Simulation summary

formula, theory, shortest bond from adsorbate Ti to surface Ti [Å], shortest bond from adsorbate Ti to surface Al [Å], shortest bond from adsorbate I to surface Al [Å], longest Ti-I bond length within the adsorbate [Å]
TiI3 adsorbed on Al-terminated γ-TiAl(110), rev-vdW-DF2, 2.68, 2.87, 2.81, 2.78